Simulation summary

* Ga8Si (gallium silicide) (C2/m): r2SCAN meta-GGA formation energy 0.0 eV per atom
* Re(NH3)2O(OH)2·2H2O (P-1): r2SCAN+rVV10 formation energy -0.8 eV per atom
* InSbTe2 (R-3m): r2SCAN+rVV10 formation energy -0.2 eV per atom
* KSrSb (P4/nmm): r2SCAN+rVV10 formation energy -0.9 eV per atom
* Cu2MnHfS4 (copper manganese hafnium sulfide) (Pmn2_1): r2SCAN+rVV10 formation energy -1.0 eV per atom
* ErNi2ScO5 (erbium nickel scandium oxide) (P-1): r2SCAN+U formation energy -2.7 eV per atom
* Sr3Tc2O7 (strontium technetium oxide) (I4/mmm): HSE06 hybrid DFT formation energy -2.4 eV per atom
* Zn3In2O4 (R3m): r2SCAN meta-GGA formation energy -1.4 eV per atom
* W3SiN5 (P-31m): r2SCAN meta-GGA formation energy -0.7 eV per atom
* Cu5Si3 (copper silicide) (P-3m1): r2SCAN meta-GGA formation energy 0.0 eV per atom
* Sr2AlS3 (strontium aluminum sulfide) (P-1): r2SCAN meta-GGA formation energy -1.9 eV per atom
* MgSnO (Pmmm): r2SCAN+rVV10 formation energy -2.0 eV per atom